DFT results

* gaseous TaO, name: tantalum monoxide: binary-encounter-Bethe (BEB) theory on Hartree-Fock orbitals with an ωB97M-V threshold (remark: not checked against measurements; Hartree-Fock's electronic state may differ from DFT's) electron-impact ionization rate coefficient (Maxwellian electrons, kT = 2 eV) 6.4e-16 m³/s, electron-impact ionization rate coefficient (Maxwellian electrons, kT = 3 eV) 3.5e-15 m³/s, electron-impact ionization rate coefficient (Maxwellian electrons, kT = 5 eV) 1.6e-14 m³/s, electron-impact ionization rate coefficient (Maxwellian electrons, kT = 10 eV) 6.2e-14 m³/s
* gaseous CoCp(C2H4)2, name: (cyclopentadienyl)bis(ethylene)cobalt: binary-encounter-Bethe (BEB) theory on Hartree-Fock orbitals with an ωB97M-V threshold (remark: not checked against measurements; Hartree-Fock's electronic state may differ from DFT's) electron-impact ionization rate coefficient (Maxwellian electrons, kT = 2 eV) 1.1e-15 m³/s, electron-impact ionization rate coefficient (Maxwellian electrons, kT = 3 eV) 6.4e-15 m³/s, electron-impact ionization rate coefficient (Maxwellian electrons, kT = 5 eV) 3.4e-14 m³/s, electron-impact ionization rate coefficient (Maxwellian electrons, kT = 10 eV) 1.6e-13 m³/s
* gaseous B(OH)2, name: dihydroxoboron: binary-encounter-Bethe (BEB) theory on Hartree-Fock orbitals with an ωB97M-V threshold (remark: not checked against measurements) electron-impact ionization rate coefficient (Maxwellian electrons, kT = 2 eV) 1.7e-16 m³/s, electron-impact ionization rate coefficient (Maxwellian electrons, kT = 3 eV) 1.1e-15 m³/s, electron-impact ionization rate coefficient (Maxwellian electrons, kT = 5 eV) 6e-15 m³/s, electron-impact ionization rate coefficient (Maxwellian electrons, kT = 10 eV) 3.1e-14 m³/s
* gaseous CH2=C=O, name: ketene: binary-encounter-Bethe (BEB) theory on Hartree-Fock orbitals with an ωB97M-V threshold (remark: not checked against measurements) electron-impact ionization rate coefficient (Maxwellian electrons, kT = 2 eV) 1.3e-16 m³/s, electron-impact ionization rate coefficient (Maxwellian electrons, kT = 3 eV) 9.5e-16 m³/s, electron-impact ionization rate coefficient (Maxwellian electrons, kT = 5 eV) 5.9e-15 m³/s, electron-impact ionization rate coefficient (Maxwellian electrons, kT = 10 eV) 3.1e-14 m³/s
* gaseous WS2, name: tungsten disulfide: binary-encounter-Bethe (BEB) theory on Hartree-Fock orbitals with an ωB97M-V threshold (remark: not checked against measurements; Hartree-Fock's electronic state may differ from DFT's; a ground state's spin is unsure) electron-impact ionization rate coefficient (Maxwellian electrons, kT = 2 eV) 6.1e-16 m³/s, electron-impact ionization rate coefficient (Maxwellian electrons, kT = 3 eV) 4.3e-15 m³/s, electron-impact ionization rate coefficient (Maxwellian electrons, kT = 5 eV) 2.4e-14 m³/s, electron-impact ionization rate coefficient (Maxwellian electrons, kT = 10 eV) 1.1e-13 m³/s
* gaseous CuCp(OH), name: (cyclopentadienyl)(hydroxo)copper: binary-encounter-Bethe (BEB) theory on Hartree-Fock orbitals with an ωB97M-V threshold (remark: not checked against measurements; Hartree-Fock's electronic state may differ from DFT's) electron-impact ionization rate coefficient (Maxwellian electrons, kT = 2 eV) 5.3e-16 m³/s, electron-impact ionization rate coefficient (Maxwellian electrons, kT = 3 eV) 3.5e-15 m³/s, electron-impact ionization rate coefficient (Maxwellian electrons, kT = 5 eV) 1.9e-14 m³/s, electron-impact ionization rate coefficient (Maxwellian electrons, kT = 10 eV) 9.6e-14 m³/s
* gaseous FeCl(CO)4, name: tetracarbonylchloroiron: binary-encounter-Bethe (BEB) theory on Hartree-Fock orbitals with an ωB97M-V threshold (remark: not checked against measurements; Hartree-Fock's electronic state may differ from DFT's) electron-impact ionization rate coefficient (Maxwellian electrons, kT = 2 eV) 2.6e-16 m³/s, electron-impact ionization rate coefficient (Maxwellian electrons, kT = 3 eV) 2e-15 m³/s, electron-impact ionization rate coefficient (Maxwellian electrons, kT = 5 eV) 1.4e-14 m³/s, electron-impact ionization rate coefficient (Maxwellian electrons, kT = 10 eV) 8.1e-14 m³/s
* gaseous HfCpMe3, name: (cyclopentadienyl)trimethylhafnium: binary-encounter-Bethe (BEB) theory on Hartree-Fock orbitals with an ωB97M-V threshold (remark: not checked against measurements; Hartree-Fock's electronic state may differ from DFT's) electron-impact ionization rate coefficient (Maxwellian electrons, kT = 2 eV) 8e-16 m³/s, electron-impact ionization rate coefficient (Maxwellian electrons, kT = 3 eV) 5.8e-15 m³/s, electron-impact ionization rate coefficient (Maxwellian electrons, kT = 5 eV) 3.5e-14 m³/s, electron-impact ionization rate coefficient (Maxwellian electrons, kT = 10 eV) 1.7e-13 m³/s
* gaseous SeOF, name: fluorooxoselenium: binary-encounter-Bethe (BEB) theory on Hartree-Fock orbitals with an ωB97M-V threshold (remark: not checked against measurements) electron-impact ionization rate coefficient (Maxwellian electrons, kT = 2 eV) 7.7e-17 m³/s, electron-impact ionization rate coefficient (Maxwellian electrons, kT = 3 eV) 6.8e-16 m³/s, electron-impact ionization rate coefficient (Maxwellian electrons, kT = 5 eV) 4.9e-15 m³/s, electron-impact ionization rate coefficient (Maxwellian electrons, kT = 10 eV) 2.9e-14 m³/s
* gaseous SiCl3(OCH2CF3), name: trichloro(2,2,2-trifluoroethoxy)silane: binary-encounter-Bethe (BEB) theory on Hartree-Fock orbitals with an ωB97M-V threshold (remark: not checked against measurements) electron-impact ionization rate coefficient (Maxwellian electrons, kT = 2 eV) 1.2e-16 m³/s, electron-impact ionization rate coefficient (Maxwellian electrons, kT = 3 eV) 1.5e-15 m³/s, electron-impact ionization rate coefficient (Maxwellian electrons, kT = 5 eV) 1.4e-14 m³/s, electron-impact ionization rate coefficient (Maxwellian electrons, kT = 10 eV) 9.2e-14 m³/s
* gaseous ZnCl(OiPr), name: chloro(isopropoxo)zinc: binary-encounter-Bethe (BEB) theory on Hartree-Fock orbitals with an ωB97M-V threshold (remark: not checked against measurements) electron-impact ionization rate coefficient (Maxwellian electrons, kT = 2 eV) 2.2e-16 m³/s, electron-impact ionization rate coefficient (Maxwellian electrons, kT = 3 eV) 2.1e-15 m³/s, electron-impact ionization rate coefficient (Maxwellian electrons, kT = 5 eV) 1.6e-14 m³/s, electron-impact ionization rate coefficient (Maxwellian electrons, kT = 10 eV) 9.1e-14 m³/s
* gaseous [InCl3]2, name: indium trichloride dimer: binary-encounter-Bethe (BEB) theory on Hartree-Fock orbitals with an ωB97M-V threshold (remark: not checked against measurements) electron-impact ionization rate coefficient (Maxwellian electrons, kT = 2 eV) 3e-16 m³/s, electron-impact ionization rate coefficient (Maxwellian electrons, kT = 3 eV) 3.3e-15 m³/s, electron-impact ionization rate coefficient (Maxwellian electrons, kT = 5 eV) 2.6e-14 m³/s, electron-impact ionization rate coefficient (Maxwellian electrons, kT = 10 eV) 1.5e-13 m³/s
* gaseous SiH(NH2)2, name: diamidohydridosilicon: binary-encounter-Bethe (BEB) theory on Hartree-Fock orbitals with an ωB97M-V threshold (remark: not checked against measurements) electron-impact ionization rate coefficient (Maxwellian electrons, kT = 2 eV) 6.2e-16 m³/s, electron-impact ionization rate coefficient (Maxwellian electrons, kT = 3 eV) 3.2e-15 m³/s, electron-impact ionization rate coefficient (Maxwellian electrons, kT = 5 eV) 1.6e-14 m³/s, electron-impact ionization rate coefficient (Maxwellian electrons, kT = 10 eV) 6.9e-14 m³/s
* gaseous ScBr3, name: scandium tribromide: binary-encounter-Bethe (BEB) theory on Hartree-Fock orbitals with an ωB97M-V threshold (remark: not checked against measurements; Hartree-Fock's electronic state may differ from DFT's) electron-impact ionization rate coefficient (Maxwellian electrons, kT = 2 eV) 3.6e-16 m³/s, electron-impact ionization rate coefficient (Maxwellian electrons, kT = 3 eV) 3.4e-15 m³/s, electron-impact ionization rate coefficient (Maxwellian electrons, kT = 5 eV) 2.3e-14 m³/s, electron-impact ionization rate coefficient (Maxwellian electrons, kT = 10 eV) 1.2e-13 m³/s
* gaseous SiCpMe, name: (cyclopentadienyl)(methyl)silicon: binary-encounter-Bethe (BEB) theory on Hartree-Fock orbitals with an ωB97M-V threshold (remark: not checked against measurements) electron-impact ionization rate coefficient (Maxwellian electrons, kT = 2 eV) 1.1e-15 m³/s, electron-impact ionization rate coefficient (Maxwellian electrons, kT = 3 eV) 6.5e-15 m³/s, electron-impact ionization rate coefficient (Maxwellian electrons, kT = 5 eV) 3.3e-14 m³/s, electron-impact ionization rate coefficient (Maxwellian electrons, kT = 10 eV) 1.4e-13 m³/s
* gaseous Zr(MeCp)2(OMe), name: methoxobis(methylcyclopentadienyl)zirconium: binary-encounter-Bethe (BEB) theory on Hartree-Fock orbitals with an ωB97M-V threshold (remark: not checked against measurements; Hartree-Fock's electronic state may differ from DFT's) electron-impact ionization rate coefficient (Maxwellian electrons, kT = 2 eV) 2.6e-15 m³/s, electron-impact ionization rate coefficient (Maxwellian electrons, kT = 3 eV) 1.3e-14 m³/s, electron-impact ionization rate coefficient (Maxwellian electrons, kT = 5 eV) 6e-14 m³/s, electron-impact ionization rate coefficient (Maxwellian electrons, kT = 10 eV) 2.7e-13 m³/s